r²SCAN+rVV10 run on Mg₃CdTe₄ (P4̄3m, #215), Sn_Mg defect, alloy with an ordered atomic arrangement finished: Bader charge of the Sn atom (defect charge +2) = 0.88 e, Bader charge of the Sn atom (defect charge +1) = 0.77 e, Bader charge of the Sn atom (defect charge 0) = 0.71 e
r²SCAN+rVV10 run on fluorinated rutile SnO2(110), with 9.3 F per nm², top Sn atom (originally bonded to 5 O and 1 F) carrying 2 SCH3 (the surface has 2 F fewer), 1.29 nm² cell (remark: a state may be metastable; sensitive to the slab's thickness) finished: Bader charge of the Sn atom = 2.15 e, total Bader charge of the ligands = -0.48 e, outward displacement of the Sn atom = 2.16 Å, length of the Sn atom's shortest bond to the surface = 2.10 Å, number of the Sn atom's remaining bonds to the surface = 2